crystal	space group	case	theory	remark	result
Si(001)-(2×1), bare except at the reaction site	-	reaction PH2* → PH* + H* (decomposition of an adsorbed fragment; the group's H moves to a surface Si atom that is two bonds from its site, and its P atom bonds to a surface Si atom that is two bonds from its site) at the two atoms of one dimer (Si-PH2 and Si-H), in-plane supercell area 2.36 nm²	RPBE//r2SCAN+rVV10	r2SCAN+rVV10 missed its lab check on barriers; a bare dimer is flat rather than buckled in some state; a spin crossing wasn't calculated	activation barrier 1.26 eV
benzaldehyde adsorbed on α-cristobalite SiO2(101) with 4.9 single silanols per nm²	-	molecular adsorption, coverage 0.61 nm⁻²	rev-vdW-DF2//r2SCAN+rVV10	the same calculation in r2SCAN+rVV10 missed its lab check	adsorption energy (negative if bound) -0.81 eV
reaction Mo(C6H6)* → Mo(cyclo[CCHCHCHCHCH])* + H* on Si-terminated hexagonal MoSi2(10-11)	-	-	harmonic transition-state theory on rev-vdW-DF2	this method missed its lab check on barriers	log10 of the forward rate constant in s⁻¹ (200 °C) -6.3; log10 of the forward rate constant in s⁻¹ (300 °C) -2.9; log10 of the forward rate constant in s⁻¹ (400 °C) -0.5; log10 of the backward rate constant in s⁻¹ (300 °C, per site at unit coverages) -0.3
glassy InGaZnO4	-	O atom (neighbours Ga at 1.88 Å (which has 3 O), Ga at 1.90 Å (4 O), Ga at 1.98 Å (5 O), In at 2.63 Å (6 O); 3.23 Å from the defect) at an O vacancy (charge +1; the missing O was bonded to 1 Ga and 3 Zn; nearest metals Ga at 1.6 Å, Zn at 2.0 Å, Zn at 2.7 Å, Zn at 2.8 Å and Ga at 3.6 Å)	r2SCAN meta-GGA	a learned potential made the glass; this form is never the stable one in HSE06	net s spin on the atom (in its PAW sphere) 0.003 electrons; net p spin on the atom (in its PAW sphere) 0.058 electrons
tetragonal lanthanum disilicide (LaSi2)	I41/amd	La_i center	r2SCAN + transition-state theory with r2SCAN vibrations	this method missed its lab check on diffusion in compounds; its lowest form is La on Si's site plus Si interstitial; a lower path may exist	log10 of the defect's own diffusion coefficient in cm²/s at 300 °C (in the basal plane) -10.7
bare GaN(10-10) surface	-	C atom (in C5H7O2; bonded to H and 2 C) of reacted acetylacetone (enol) (split into C5H7O2 (on Ga) and H (on N)), coverage 1.01 × 10¹⁴ cm⁻²	r2SCAN+rVV10	other products may be lower	bond length C-H 1.08 Å; shortest bond length C-C 1.39 Å; longest bond length C-C 1.41 Å; height above the adsorbate-free surface's top heavy atom 2.8 Å
H loss from adsorbed CH2CHC to give CHCHC* and H* on β-Mo2N(001) with Mo/N termination	-	-	rev-vdW-DF2	this method missed its lab check; the program warned about an electronic state	activation barrier from the adsorbed reactant 1.54 eV
CF2 adsorbed on the clean m-HfO2(-111) surface	-	coverage 0.76 per nm², reacted: split into CF (on Hf and O) and F (on Hf), 1 C-F bond opened	rev-vdW-DF2//r2SCAN+rVV10	not checked against measurements; other products may be lower	reactive adsorption energy from the gas (negative if exothermic) -3.10 eV
Mg substituting for one Mo atom at a depth of 3.0 Å in Mo(100)	-	-	RPBE on rescaled rev-vdW-DF2 geometries	the same calculation in rev-vdW-DF2 missed its lab check on pure metals; reference state: run without spin, though it may be magnetic	segregation energy (from the like site 4.6 Å deep, negative if this site is favored) -0.56 eV
B3-type Al0.75Sc0.25N with In at 4.17% cation-site occupancy	-	cell and ions relaxed to zero stress, single Al34Sc12In2N48 SQS cell	r2SCAN+rVV10	-	effective coordination number of N 3.8; mean bond length of N 1.941 Å
perovskite SrTiO3 with 1 Ca for Ti and 1 O vacancy in 8 formula units	-	lowest arrangement found, stress-free, space group P1, pseudocubic axes a ≤ b ≤ c	DFT-LDA	the same calculation in PBEsol on the r2SCAN+rVV10 structure missed its lab check	optical permittivity along a 5.49; optical permittivity along b 5.56; optical permittivity along c 5.54
surface reaction RuF5(ads) + Zn(ads) → RuF4(ads) + ZnF(ads) on Ru(0001)	-	-	rev-vdW-DF2	the saddle is only one stage's, and another may be higher; DFT didn't follow the whole path	Ru-F distance in the transition state (breaking bond) 2.42 Å; F-Zn distance in the transition state (forming bond) 2.21 Å; magnitude of the transition state's imaginary frequency (rigid slab) 97 cm-1; net Bader charge on the adsorbate in the transition state -1.00 e; zero-point correction to the forward barrier -0.03 eV
P at the coincidence interface of Ru(0001) with Ti-terminated TiN(111)	-	one solute atom per 1.01 nm², matched at 16:13 surface cells, rotated by 13.9°, TiN strained by 0.3% and 0.3%	RPBE	not checked against measurements; an idealized interface, with no sites tried inside the TiN	segregation energy from a substitutional site in bulk Ru (negative if bound) (most stable site) -1.31 eV
gaseous SiClBr⁺	-	doublet, cation of: bromochlorosilylene	ωB97X-D3(BJ)	-	Si-Cl distance 1.962 Å; Si-Br distance 2.116 Å; Br-Si-Cl angle 122 degrees
H2S on β-Si3N4(0001) with surface coverages of 6.0 OH/nm² and 6.0 NH/nm²	-	molecular adsorption, coverage 0.67 nm⁻²	r2SCAN+rVV10	not checked against measurements; the surface is metastable, as it has a lower form	adsorption energy (negative if bound) -0.33 eV
near-interfacial V_O defect with one N atom added, a-SiO2 on a-InGaZnO4	-	0.7 Å deep in a-InGaZnO4, measured from interface 2	r2SCAN meta-GGA	one site in one model; one charge is only metastable; the glass itself may hold the carrier; includes a wider rearrangement of the stack; its depth differs with its charge; the same calculation in HSE06 missed its lab check	transition level above valence band of amorphous InGaZnO4 (+3/+2) -0.36 eV